Calculations on ScCu4Zn in F-43m (wavelength: 633, thickness: 10) with PBE, for the best-conducting or the mean polarisation yield a first plasmon energy E_p (best-conducting or mean polarisation) of 11.90 eV.

Calculations on Cs₂ReCl₆ in Fm3̄m, No. 225 with LDA yield an attenuation length at a wavelength of 30.4 nm from time-dependent DFT of 154.1 nm, an attenuation length at a wavelength of 58.4 nm from time-dependent DFT of 9.5 nm, a reflectivity at 30.4 nm (TDDFT) of 0.36 %, a reflectivity at 58.4 nm (TDDFT) of 13.2 % and an α⁻¹(30.4 nm)/α⁻¹(58.4 nm) of 16.2.

Calculations on SrSn₃ in P4mm, No. 99 with r2SCAN yield a calculated VBM–CBM gap of 0.0 eV.

Calculations on CaAgSb in P63mc with r2SCAN, Reuss's bound at 300 K yield a r2SCAN-calculated K_Reuss at 300 K of 47.2 GPa.

With r2SCAN+rVV10, we obtain for NaMgF₃ in Pm3̄m, No. 221 (remark: without LO-TO splitting) a highest phonon wavenumber at q = 0 (without LO–TO splitting) of 575 cm^-1.

Calculations on ZnCl2 in I4/mcm with HSE06 yield a calculated VBM–CBM gap of 5.7 eV.

With r2SCAN, we obtain for KNb₅O₁₃ in Pbcm, No. 57 (remark: or more) an effective hole mass m_h* along the direction of largest mass of 50 m₀.

With Boltzmann equation in r2SCAN, we obtain for Ra₂IBrF₂ in P4mm, No. 99 (temperature: 300) a κ_l,avg at T = 300 K (r²SCAN) of 1.08 W/mK.

With a calculation of effective masses (r2SCAN on HSE06's structure, without spin-orbit coupling), we obtain for ilmenite-type ZnSiO3 in R-3 an avg. m_h* of 3.37 m₀, an electron density-of-states effective mass of 0.37 m₀, an effective electron mass m_n* in the direction of lowest mass of 0.32 m₀, a maximum directional electron effective mass of 0.41 m₀, a CB to CB+1 separation ΔE at the CBM k-point of 3.27 eV and a density of states effective mass of holes m_dh of 12.87 m₀.

With r2SCAN+rVV10, we obtain for NaCdAs in P4/nmm an electron density-of-states effective mass of 0.06 m₀, an effective electron mass m_n* in the direction of lowest mass of 0.05 m₀, a maximum directional electron effective mass of 0.10 m₀, a CB to CB+1 separation ΔE at the CBM k-point of 1.29 eV, a density of states effective mass of holes m_dh of 1.60 m₀ and a hole effective mass in the lightest direction of 0.28 m₀.

With r2SCAN+D4, we obtain for AsOBr in P2₁/c, No. 14 a magnetic moment of 0.0 Bohr magnetons per atom.

Calculations on Rb2TiAs2 in Ibam (gap: HSE06, wavelength: 589, thickness: 500) with an independent-particle absorption spectrum (r2SCAN+rVV10, shifted to HSE06's gap) yield a calculated optical absorption edge minus bandgap of 0.07 eV, a variation of the optical absorption onset with polarisation of 0.91 eV, an α(589 nm) of 8.73 per μm, a maximum theoretical power conversion efficiency (PCE) of a solar absorber layer 500 nm thick of 28.5 %, a 589 nm refractive index of 2.70 and a birefringence Δn at 589 nm of 0.789.

With r2SCAN, we obtain for Li2TiHg3 in P4/mmm a heat of formation of -0.3 eV atom⁻¹.

With r2SCAN+rVV10, we obtain for Mo₃Si₄ in I4/mmm, No. 139 a magnetic moment of 0.0 Bohr magnetons per atom.

Calculations on RbCaIrH₆ in P3m1, No. 156 with r2SCAN yield a heat of formation of -0.6 eV atom⁻¹.

Calculations on Sr3Rh4Sn4 in I-43m with r2SCAN yield a calculated VBM–CBM gap of 0.0 eV.